Crystal & Symmetry & Case & Method & Remark & Result \\
\hline
silver indium diselenide & R-3m & manganese-for-silver substitution (Mn(Ag)), 14.3% Mn-doped & PBEsol & doubtful: the moment doesn't fit the electron count, so bands are partly filled on this k-mesh & density of states within about 0.4 eV of the Fermi level 0.280 states/eV per atom; spin polarisation near the Fermi level 15.73 %; net spin moment of the cell 4.704 μB; largest spin moment on one atom 4.226 μB \\
gamma-titanium aluminide & - & - & vdW-DF-cx & - & density of states within about 0.4 eV of the Fermi level 0.915 states/eV per atom \\
intermetallic TaCoAl5 & P4/mmm & neutral tantalum-site vacancy (V(Ta)), 28-atom simulation cell & PBEsol & - & density of states within about 0.4 eV of the Fermi level 0.402 states/eV per atom \\
palladium silicide & P31m & indium-for-silicon substitution (In(Si)) (site 2 of 2), 1 in every 9 substituted & vdW-DF & - & density of states within about 0.4 eV of the Fermi level 0.254 states/eV per atom \\